First-principles data

- Ta4Mo3W (space group P4/mmm): PET-OMAD-S (machine-learned potential) ΔE_f -0.1 eV per atom
- CdZnSe2 (space group Pmc21): DFT (r2SCAN) V/N 26 Å³/atom
- Zr2NiSi3 (space group Fmmm): DFT (PBEsol) ΔE_f -0.9 eV per atom
- TiAuF6 (space group Fm-3m): PET-MAD-S 1.6 (machine-learned potential) elastic stiffness constant C11 -135.5 GPa, elastic stiffness constant C12 174.8 GPa, elastic stiffness constant C44 -3.50 GPa